Simulation summary

Within r²SCAN+rVV10, a shorted capacitor of wurtzite Al0.67Sc0.33N (0001) between Ti-ended TiN(111) electrodes (8 cation planes thick, ordered alloy with zigzag chains of the rarer cation, rock-salt TiN strained to fit the film, abrupt single-domain model, polarized from bottom to top, with one added H atom in the layer of cation plane 4 from the bottom, one per 55 Å², neutral cell) (remark: not checked against measurements; the electrode is strained by up to 5.6%) is found to have a defect formation energy of the additional H, from H2 at 0 K, without corrections of 1.40 eV, a Bader electron transfer from the defect to the bottom electrode atoms of 0.21, a defect-to-top-electrode electron transfer (Bader, electrode atoms only) of -0.02 and a Bader charge of the added H of 0.34 e.